Calculated properties

optB88-vdW//rev-vdW-DF2 run on elementary step Ru(CH2CHCHCH2)* + * → Ru(CH2CHCCH2)* + H* on Ru(10-15) (remark: the same calculation in rev-vdW-DF2 missed its lab check) finished: activation energy (Ea) relative to the adsorbed reactant state = 1.03 eV
r2SCAN+rVV10//rev-vdW-DF2 run on reaction Mo(CH2CHCH2)Cp(CO)2* → MoCp(CO)2* + CH2CHCH2* on Mo(110) precovered with 1.7 CH2CHCH2 per nm², surface cell area 1.75 nm² (remark: the same calculation in rev-vdW-DF2 missed its lab check on clean surfaces' barriers; an adsorbed state may be short-lived) finished: activation energy (Ea) relative to the adsorbed reactant state = 0.28 eV